compound, system, method, remark, continuum solvation part of the Gibbs energy barrier at 25 °C [kJ/mol], zero-point part of the Gibbs energy barrier at 25 °C [kJ/mol], thermal enthalpy part of the Gibbs energy barrier at 25 °C [kJ/mol], entropic (-TΔS) part of the Gibbs energy barrier at 25 °C [kJ/mol]
Si–O bond-breaking reaction of the SiO2 model cluster Si(OSiH3)3-OH with HO2⁻ (O–O bond retained) in water, "with 3 extra explicit water molecules and 1 M etchant, via an associative route", ωB97M-V/SMD//B3LYP-D4, this method missed its lab check, -3.1, -5.0, -0.7, 1.8